First-principles data

## (100)-oriented D022-TiGa3 surface, film 5.6 angstroms in thickness
DFT (r2SCAN) results
remark: doubtful: it includes the strain energy of another functional's geometry
surface energy γ: 1.61 J m-2